Computed values

According to PET-OMAD-S (machine-learned potential), cubic ordered Ta0.5Nb0.5 in No. 221 has a ΔH_mix from the Im-3m end members Ta and Nb of 2.624 meV per atom.